{"formula": "near-interfacial interstitial H in a stack of nitrided SiO2 on the polar faces of 4H-SiC", "case": "4.7 Å into the 4H-SiC from interface 2, the C face, (000-1), of 4H-SiC against nitrided SiO2, bonded to 1 C at charge +1, bonded to 4 Si at charge -1", "xc": "r2SCAN", "remark": "one site in one model; shallow levels aren't counted; its depth differs with its charge", "thermodynamically stable charge state with EF at the 4H-SiC valence band maximum [e]": 1, "stable defect charge in the n-type limit (EF = E_CBM) of 4H-SiC [e]": -1}